Simulation summary

OH/H-terminated Ge(100)-(2×1) (one of each per dimer, all OH on the same side of the dimer row), band of the O-H stretch of OH bonded to Ge (the higher in wavenumber of 2 such; one mode per cell) at the reacting site after the step O-H* + HfCl4 → O-HfCl3* + HCl, lateral cell size 1.3 nm² by r2SCAN+rVV10 (remark: not checked against measurements; this method's intensities are noisy on Si and Ge, and weak ones by twofold or more; the product may have lower forms) -> infrared band strength per cell for out-of-plane polarisation 19 km/mol
isolated neutral Ru–Pt atom pair, most stable electronic state found within the spin-unrestricted approach by scalar-relativistic r2SCAN -> number of unpaired electrons (n_α − n_β) at r = 1.8 Å 4, number of unpaired electrons (n_α − n_β) at r = 2 Å 4, number of unpaired electrons (n_α − n_β) at r = 2.2 Å 4
CCHCCHC* dissociation into CCHC* and CHC* on O-precovered Ru(0001) (9.8 O/nm²), simulation cell of 1.02 nm² in the surface plane by RPBE//rev-vdW-DF2 (remark: the layer rearranges into a higher form than its reference, and a lower one may exist; no saddle was found on the path) -> barrier along the proposed path, relative to the adsorbed reactant 1.82 eV, energy at the proposed path's maximum minus that of the non-interacting adsorbed products 1.23 eV, coverage-induced shift of the proposed path's energy maximum (vs. clean surface, gas-phase reference) 2.87 eV
GaN (wurtzite), Gd content 33.3% of cation sites, (0001) film, equibiaxial strain +1%, one SQS realization, cell contents Ga32Gd16N48 by r2SCAN+rVV10 (remark: not checked against measurements) -> static dielectric tensor component ε_11 = ε_22 at constant strain (3 ∥ c) 12.20, ε_33^S (static) 15.76